- rhombohedral Mg4Zn3O7 (No. 166): rigid-ion Morse (force field) (remark: without LO-TO splitting) highest optical phonon frequency at Γ 722 cm^-1